DFT results

According to DD-PBE0 on HSE06 geometries, Al on Hf's site next to a vacancy of O in HfO2 [Pca21] (charge 0, spin 1/2, on the O site with 4 Hf at a mean 2.18 Å, about C1 symmetry, nucleus: Hf with 6 O at 2.03 to 2.22 Å, 3.5 Å from the atom with the most spin) (remark: hardly checked against measurements for such a metal; the electron may be partly the host's own; the orbital term is left out, and may be large; the isotropic part lacks core polarization) has a ¹⁷⁷Hf isotropic hyperfine parameter a_iso of 110 MHz and a dipolar ¹⁷⁷Hf hyperfine coupling constant T (A∥ = a_iso + 2T) of 11.7 MHz.